DFT results

crystal & space group & system & method & remark & result \\
\hline
gallium nitride & P6_3mc & primary N recoil, wurtzite structure, bonded to 4 Ga, 192-atom cell at 0 K, kicked about 3° off [10-10], 59° from pointing at a bonded neighbour, on a line that passes 0.5 Å from the Ga atom 3.7 Å ahead, one trajectory after a recoil of 20.6 eV & r2SCAN molecular dynamics & - & PE at 2.67 fs, referenced to the perfect lattice 1.41 eV; PE at 4.02 fs, referenced to the perfect lattice 2.67 eV; PE at 5.39 fs, referenced to the perfect lattice 3.95 eV; PE at 8.28 fs, referenced to the perfect lattice 6.26 eV; PE at 11.4 fs, referenced to the perfect lattice 8.97 eV; PE at 17.7 fs, referenced to the perfect lattice 12.79 eV \\
amorphous In-Zn oxide (In:Zn = 1:1) & - & O atom (bonded to 2 In and 2 Zn; 2.65 Å from the defect) at an O vacancy with one H 3.4 Å away (charge -1; as H on metal; the missing O was bonded to 3 In and 1 Zn; the metals nearest to the vacant site are Zn at 1.6 Å, In at 1.9 Å, In at 1.9 Å, In at 2.8 Å and In at 3.4 Å) & r2SCAN & such values missed their lab check; a learned potential made the glass; it may ionize in a larger cell; metals trap two of the electrons, and in HSE06 such forms are almost never as stable as charge +1 & nuclear quadrupole coupling constant C_Q of ¹⁷O 2.04 MHz; quadrupolar asymmetry 0.50 \\
interstitial yttrium impurity in amorphous hydrogenated carbon (a-C:H, 36% H) & - & Fermi level at mid-gap & r2SCAN & not checked against measurements; the glass is a bond-switching model; the cell was lower at charge 0, which isn't counted; an electronic state is unsure & most stable charge state 1 e \\
the reaction Si2Cl6* → 2 SiCl3* on Si-terminated TaSi2(10-12) precovered with 7.9 Cl per nm² & - & 1.53 nm² cell & rev-vdW-DF2 & this method missed its lab check on clean surfaces' barriers; the barrier may be too high, as the path starts above the reactants' lowest state; the surface itself rearranges; counts from the reactant's rearranged layer; the top may be too high, as its layer is in a higher form than the reactant's; may include a further rebuilding of the surface; DFT didn't follow the whole path & TS energy vs. gas-phase reactant 2.25 eV; ΔETS relative to the clean surface (gas-phase reference for both) 2.16 eV \\
α-cristobalite SiO2(101) with 2.4 OSiMe3 and 2.4 OH per nm² & - & C atom (in a molecule with no bond to the surface; bonded to 3 H and C; one of 2 alike) of intact adsorbed ZnEt2, coverage 0.61 per nm² & PBEsol ΔSCF on r2SCAN+rVV10 geometries & its lab check passed, but had no case like this; one of several forms of this termination & binding energy Eb of the carbon 1s level with respect to the vacuum level of the surface without adsorbates (calibrated to one measured line) 288.99 eV \\
disilicon dinitride oxide & - & primary N recoil, sinoite structure, axes c < b < a, bonded to 3 Si, 200-atom cell at 0 K, kicked along [-0.17 1 -0.64], 54° from pointing at a bonded neighbour, on a line that passes 1.4 Å from the Si atom 1.0 Å ahead & r2SCAN molecular dynamics & this method missed its lab check in oxides & threshold displacement energy for any permanent damage 16.4 eV \\
a single Zr adatom on Ag(111) & - & - & RPBE & the same calculation in r2SCAN+rVV10 missed its lab check on barriers & Ed (hopping, easiest direction) 0.022 eV \\
A-lanthanum oxide & - & Si_La-H_i, charge 0, Cs symmetry, local vibrational mode: the 4th highest of 7 & r2SCAN & its lab check passed, but had no case like this & ω_harm 879 cm⁻¹; harmonic frequency with the defect's ²⁸Si replaced by ³⁰Si 866 cm⁻¹ \\
dissociation of adsorbed Al(CH3)2Cl into adsorbed Al(CH3)Cl and CH3 on the Al/Sc-terminated Al3Sc(111) surface bearing 2.5 acetylacetonate (acac) per nm² & - & 2.03 nm² cell, acac: acetylacetonate & r2SCAN+rVV10//rev-vdW-DF2 & the same calculation in rev-vdW-DF2 missed its lab check on clean surfaces' barriers; the barrier may be too high, as the path starts above the reactants' lowest state & Ea from the adsorbed reactant 1.22 eV; TS energy vs. gas-phase reactant -0.03 eV \\
In-Ga-Zn oxide (amorphous, 1:3:6 metal atomic ratio) & - & O atom (bonded to 1 Ga and 3 Zn; 3.34 Å from the defect) at an O vacancy (charge +2; the missing O was bonded to 1 Ga and 3 Zn; nearest metals Zn at 2.0 Å, Zn at 2.5 Å, Zn at 2.8 Å, Zn at 2.8 Å and Ga at 3.0 Å) & r2SCAN & such values missed their lab check; a learned potential made the glass; includes a lasting rearrangement of the glass; the sign means little, as η is near 1 & nuclear quadrupole coupling constant C_Q of ¹⁷O 2.17 MHz; quadrupolar asymmetry 0.98 \\
OH/H-terminated GaAs(110) (one OH on each top-layer Ga, one H on each top-layer As) & - & C atom (in C6H18HfN3; bonded to 3 H and N; one of 6 alike) of the adsorbed product of the step O-H* + Hf(NMe2)4 → O-Hf(NMe2)3* + HNMe2, coverage 0.74 per nm² & r2SCAN ΔSCF on r2SCAN+rVV10 geometries & not checked against measurements; the surface is metastable, as it has a lower form; the product may have lower forms & core-level shift of C 1s, referenced to C bonded to 3 H and N in isolated Hf(NMe2)4, mean of 8 such atoms -0.81 eV; initial-state term of the C 1s BE shift, ref. C bonded to 3 H and N in gaseous Hf(NMe2)4 (average of 8 such atoms) 0.29 eV; final-state effect on the carbon 1s binding-energy shift relative to carbon bonded to 3 H and N in gas-phase Hf(NMe2)4, averaged over 8 such sites -1.10 eV \\
F-doped amorphous In-Zn-O (one F_O, In:Zn = 1:5) & - & at an O site originally bonded to Zn at 1.96 Å, Zn at 1.99 Å, Zn at 2.01 Å, Zn at 2.09 Å & HSE06 & a learned potential made the glass; not checked against measurements; one site in one model; includes a lasting rearrangement of the glass & reaction energy for filling the oxygen vacancy with ½F2 (charge state 0 → +1, Fermi level at the CBM, negative if favorable) -5.16 eV; reaction energy for filling the oxygen vacancy with ½F2 (charge state +2 → +1, Fermi level at the CBM, negative if favorable) -4.56 eV \\
single Ru atom adsorbed on the Pt(111) surface at 1/4 ML I coverage & - & - & PBEsol & the adatom is metastable, as it's lower once it enters or rearranges the surface; functionals disagree on its spin; the added element's arrangement is assumed & d(ad–Pt), shortest, most stable site 2.41 angstrom; perpendicular height over the clean surface's highest atom, in the most favorable site -0.34 angstrom; QTAIM (Bader) charge at the minimum-energy site 0.34 e; adatom spin moment magnitude (Hirshfeld) at the preferred adsorption site 0.00 Bohr magnetons \\
amorphous In2O3 (a-In2O3) & - & O atom (bonded to 3 In; 2.72 Å from the defect) at an O vacancy holding two H (charge 0; as two H on metals; the missing O was bonded to 4 In; nearest metals In at 2.0 Å, In at 2.2 Å, In at 2.3 Å, In at 2.4 Å and In at 3.3 Å) & r2SCAN & such values missed their lab check; a learned potential made the glass & nuclear quadrupole coupling constant C_Q of ¹⁷O 5.39 MHz; quadrupolar asymmetry 0.39 \\
gaseous Ta(CH2SiMe3)Cl4 & - & name: tetrachloro(trimethylsilylmethyl)tantalum & ωB97M-V//ωB97X-D3(BJ) & - & Ta 5d AO contribution to the excess-electron MO (optimized anion) 73 %; Cl 3p AO contribution to the excess-electron MO (optimized anion) 18 %; excess-electron MO fraction outside the free atoms' occupied AO shells (optimized anion) 6 %; RMS radius of the excess-electron orbital in the relaxed anion 1.7 angstrom \\
amorphous InGaZnO4 (cooled at 270 K/ps) & - & O atom (neighbours Zn at 1.96 Å (which has 4 O), Zn at 2.02 Å (4 O), Zn at 2.06 Å (4 O), In at 2.22 Å (5 O)), defect-free, quenched sample 6, 1 eV broadening, energy scale calibrated to ZnO's measured peak & LAK with a full core hole on r2SCAN geometries & such values missed their lab check; a learned potential made the glass & O K-edge XANES onset energy at σ = 0.25 Mb 531.60 eV; center of gravity of the O K-edge absorption from 528 to 548 eV 538.14 eV; O K-edge XAS peak position (1st of 3 peaks) 533.7 eV; E_peak (O K-edge XAS, 2nd of 3 peaks) 540.2 eV; energy position of peak 3 of 3 in the O K-edge absorption spectrum 544.3 eV \\
pristine α-Al2O3(0001) & - & surface Al atom (bonded to 3 O, and to N of the adsorbate; 0.4 Å above the adsorbate-free surface's top heavy atom; one of 3 alike) beside intact adsorbed Al(NMe2)3, coverage 0.73 per nm² & PBEsol ΔSCF on r2SCAN+rVV10 geometries & its lab check passed, but had no case like this; partly dissociated, with a bond stretched by over 18%; its calibration, in a metal, may not carry over & binding energy Eb of the aluminum 2p3/2 level with respect to the vacuum level of the surface without adsorbates (calibrated to one measured line) 78.24 eV \\
interstitial Al inside the layer in free-standing monolayer 2H-MoSe2 & - & - & HSE06 & the same atoms are lower as another defect; such sites, shapes and spins missed their lab check & Al–Mo bond length to the nearest neighbor (q = -1) 2.33 angstrom; net atomic charge of Al from Bader analysis, charge state -1 2.26 e \\
bare monoclinic HfO2(001) & - & etch step CH2F2(g) → CH2F (on 1 Hf and 1 O) + F (on 2 Hf), with the surface's Hf-O parted (CH2F2 breaking its C-F bond), 1.06 nm² cell & r2SCAN+rVV10 & not checked against measurements; the surface is metastable, as it has a lower form & intrinsic activation energy (relative to the adsorbed reactant) 1.04 eV; ΔETS (relative to the separated reactants) 0.21 eV; activation energy of the reverse reaction 3.73 eV \\
Si–O bond cleavage by aqueous F⁻ in the low-k organosilicate cluster model Si(CH3)2(OH)-OSi(OH)3 & - & 3 further explicit waters, etchant at 1 mol/L, associative path & ωB97M-V/SMD//B3LYP-D4 & this method missed its lab check & Gibbs free energy barrier at 25 °C (largest rise from the reactants or any preceding minimum) 70.0 kJ mol⁻¹; log10 of the Eyring rate constant per bond (s⁻¹) at 25 °C and 1 M etchant 0.5; log_10 of the per-bond second-order Eyring rate constant (M⁻¹ s⁻¹) at 25 °C in the dilute limit 0.5 \\
adsorbed SiHI3 on Co/Si-terminated CoSi2(110) & - & - & rev-vdW-DF2 & this method missed its lab check on binding energies; some starts fell apart, so it may be short-lived & harmonic free energy of adsorption at 10 Pa and 200 °C 0.26 eV; harmonic free energy of adsorption at 10 Pa and 300 °C 0.53 eV; harmonic free energy of adsorption at 10 Pa and 400 °C 0.80 eV \\
Si solute at the bcc W Σ3 (110) twist boundary & - & substituting for W, 2.35 solute atoms per nm² & r2SCAN + Landauer transport & this method missed its lab check on pure metals' clean boundaries; the functionals differ widely on the added resistance; may not be converged & solute contribution to the specific grain boundary resistance 0.17 fΩ m²; resistance–area product (RA) 1.67 fΩ m²; electron reflection coefficient R (mean) 57.3 %; area-normalized Landauer conductance 0.3427 ×10¹⁵ S/m² \\
HI* on Ir(111) with C5H5 preadsorbed at 1.9 nm⁻² & - & 1.61 nm² cell & r2SCAN+rVV10//rev-vdW-DF2 & the same calculation in rev-vdW-DF2 missed its lab check on clean surfaces; the layer rearranges into a lower form than its reference; an adsorbed state may be short-lived; the clean surface was searched harder than the layer; the clean surface's cell may differ in width; it binds differently on the clean surface & adsorption energy difference from the bare surface (positive if weaker) 0.31 eV \\
beta-gallium oxide & - & Ca_Ga-Hf_Ga, charge +1, spin 1/2, on the Ga site with 6 O at a mean 2.00 Å and the Ga site with 6 O at a mean 2.00 Å, about C1 symmetry & PBEsol on HSE06 geometries & - & spin population summed over all Ca atoms 0.00 electrons; spin population summed over all Ga atoms -0.01 electrons; spin population summed over all Hf atoms 0.00 electrons; spin population summed over all O atoms 1.02 electrons \\
ideal, defect-free bcc Mo & - & pulled normal to (431) at 0 K with the lateral lattice held and no shear, in its smallest cell, which allows no slip & PBEsol & not checked against measurements & theoretical strength σth (maximum normal stress in tension) 45.8 GPa \\
wurtzite aluminum nitride & P6_3mc & Hf_Al-Ti_Al, in its lowest form at each charge & DD-r2SCAN & not checked against measurements & lowest principal elastic dipole moment at charge 0 (positive sign: defect expands the lattice) 15.2 eV; median of the three elastic dipole tensor eigenvalues for the defect with charge 0 (positive when the crystal tends to expand) 18.5 eV; largest eigenvalue of the defect force-dipole tensor at charge 0 (positive when the defect expands the lattice) 26.1 eV \\
zinc-blende boron nitride & - & Si_i, with the pure elements as reservoirs & r2SCAN with HSE06 band edges & a lower state may be missing; the guest may have taken a host atom's site; not checked against measurements & stable charge state q at midgap EF 1 e \\
TaN & P-6m2 & cleavage through a sheet of Mn on Ta sites in the (10-10) plane, WC-type structure, 2.95 Mn per nm² or 1 per 4 primitive cells of the plane, neutral cell, cut between atomic planes 1.70 Å apart, with N outermost on one side and Ta on the other & RPBE on rescaled r2SCAN geometries & not checked against measurements; may be of another magnetic state; the clean faces are a reconstruction, which may need heat to form & change in relaxed cleavage energy per manganese atom (energy of segregation from the crystal to the cleaved surface, negative means embrittlement) 0.03 eV; relative change in relaxed cleavage energy compared with the pristine crystal 0.5 %; energy per unit cross-sectional area to cleave into two relaxed surfaces 2.93 J/m2 \\
Fe bulk crystal & Im-3m & etch reaction Fe(s) + 2 HCl(g) + 2 PMe3(g) → FeCl2(PMe3)2(g) + H2(g) & RPBE//r2SCAN+rVV10 & only r2SCAN+rVV10 has a lab check's verdict & ΔE_rxn per atom removed (overall reaction) -1.40 eV \\
nitrided SiO2 layer on the basal faces of 4H-SiC & - & C atom (bonded to 1 H at 1.11 Å and 3 Si at 1.84 to 1.88 Å; bonded to the added H; 1.1 Å into the 4H-SiC from the interface at the C face (000-1) of 4H-SiC) at interstitial H (charge -1; 2.1 Å into the 4H-SiC from the interface at the C face (000-1) of 4H-SiC) in a stack & PBEsol ΔSCF on HSE06 geometries & atoms' shifts narrowly missed their lab check; one small model of the interface & EB(C 1s) − ⟨EB⟩(C 1s inside defect-free 4H-SiC) -0.50 eV; initial-state component of the C 1s binding-energy shift, referenced to the average peak position inside pristine 4H-SiC -0.79 eV; screening contribution to the C 1s binding-energy shift, referenced to the average peak position inside the 4H-SiC without the defect 0.29 eV \\
reaction Ni(tmeda)Cl2* → NiCl2* + tmeda* on Al-terminated NiAl(100) & - & tmeda: tetramethylethylenediamine & harmonic transition-state theory on rev-vdW-DF2 & this method missed its lab check on barriers; the barrier may be far too high, as the path may not begin at the reactant's lowest pose; it probably has a faster way to split; only an estimate, as no saddle converged & log10 of the forward rate constant in s⁻¹ at 200 °C 3.3; log10 of the forward rate constant in s⁻¹ at 300 °C 5.3; log10 of the forward rate constant in s⁻¹ at 400 °C 6.7; log10 of the site-normalized backward rate constant in s⁻¹ at unit coverages, 300 °C 5.3; log10 of the reactive sticking coefficient at 300 °C 0.0 \\
missing oxygen atom in amorphous Sn-Zn oxide with an Sn-to-Zn atomic ratio of 1:1 & - & - & HSE06 & a learned potential made the glass; not checked against measurements; the RPA puts such levels lower in energy; some of its traps are shallow in r2SCAN, and may ionise in a larger cell & standard deviation among sites of the thermodynamic charge transition level (+2/0) 0.38 eV; standard deviation of the (+2/0) charge transition level over sites, after any downhill hop in each charge state 0.31 eV; σ_sites of the +2/0 transition level, both charges at a single site 0.25 eV \\